Calculated properties

| Compound | Space group | Functional | Formation energy [eV per atom] |
|---|---|---|---|
| monoclinic Ni4Fe8Ce | C2/m | r²SCAN | -0.1 |
| Zr4Ru7Ge6 | Im-3m | r²SCAN | -0.7 |
| tetragonal Pa2Pb2Ba3O12 | P4/mmm | r²SCAN | -2.8 |
| rhombohedral Th3O5F2 | R-3m | r²SCAN | -4.2 |
| TmTa2Ru4Ga | P4/mmm | r²SCAN | -0.5 |
| trigonal W3FeLiCl12 | P312 | r²SCAN+U+rVV10 | -1.2 |
| monoclinic BiYBa2O6 | C2/m | r²SCANh | -2.7 |
| RbMo2Br4Cl3 | C2 | r²SCAN+U | -1.3 |